A Zn atom occupying a Cu lattice site in θ-CuAl2 (I4/mcm) was studied in RPBE (remark: not checked against measurements), where its lowest eigenvalue of the elastic dipole tensor (positive for lattice expansion) equals 2.6 eV, its median of the three elastic dipole tensor eigenvalues (positive when the crystal tends to expand) equals 2.6 eV and its highest principal component of the elastic dipole tensor, P_max (positive for expansion of the host) equals 2.8 eV. gaseous Ge(vinyl)2⁻ (doublet, anion of: divinylgermanium) was studied in ωB97X-D3(BJ), where its r(Ge-C) (center to ligand) equals 1.983 Å and its C–Ge–C angle equals 95 deg. Within r²SCAN with spin–orbit coupling, Rh2P (Fm-3m) (remark: not checked against measurements) is found to have a ρ₀λ product (constant mean free path approximation) of 9.64 ×10⁻¹⁶ Ω m². A freestanding 0.98 nm thick membrane with (100) surface orientation, made of PtAl (P2_13) (thickness: 8 atomic layers, termination on both faces: Al/Pt cut 0.92 Å above the next Al/Pt layer, temperature: 300 K, current direction: less conductive in-plane <100>) was studied in PBEsol on rescaled r²SCAN geometries (remark: not checked against measurements), where its ballistic conductance per unit width G/W equals 5.17 G₀/nm, its conductance per unit cross-section in the ballistic limit equals 0.411 ×10¹⁵ S/m², its Sharvin conductance per unit area relative to the bulk value equals 1.97 and its conductivity ratio σ/σ_bulk assuming equal, constant relaxation times equals 1.72. the decomposition SiCl3I* → SiCl3* + I* over Ni-terminated δ-Ni2Si(100), indexed with b < a < c was studied in RPBE//rev-vdW-DF2, where its transition-state energy relative to the adsorbed reactant equals 0.54 eV and its E_a,app (from the gas-phase reactant) equals 0.33 eV. Mo(CO)6 on clean Mo(110) (molecularly adsorbed at 0.89 per nm²) was studied in rev-vdW-DF2 (remark: the same calculation in r2SCAN+rVV10 missed its lab check; partly dissociated, with a bond stretched by over 18%), where its adsorbate binding energy E_b (more negative = stronger binding) equals -4.78 eV. Within optB88-vdW//rev-vdW-DF2, a CH3NC surface species on ScSi(010) with Sc and Si in the topmost layer (axis lengths c < a < b) (remark: the same calculation in rev-vdW-DF2 missed its lab check) is found to have a ΔE_f (vs. CH4(g), NH3(g), H2(g)) of 2.03 eV. Within PBEsol on HSE06 geometries, interstitial H (charge -1; 1.1 Å into the orthorhombic Hf0.5Zr0.5O2 from the interface; nearest its centre are H at 0.0 Å, Zr at 2.0 Å and Hf at 2.0 Å) in a stack of layer of (100)-oriented o-Hf0.5Zr0.5O2 with an amorphous SiO2 underlayer (remark: atoms' shifts narrowly missed their lab check; one small model of the interface; the alloy is an ordered stand-in) is found to have a defect-induced Hf 4f BE shift in the initial-state approximation (one atom, 3.1 Å from the defect center) of -0.18 eV, a defect-induced Si 2p BE shift in the initial-state approximation (one atom, 3.2 Å from the defect center) of -0.28 eV, a defect-induced O 1s BE shift in the initial-state approximation (one atom, 3.6 Å from the defect center) of -0.15 eV and a defect-induced O 1s BE shift in the initial-state approximation (one atom, 3.7 Å from the defect center) of -0.21 eV.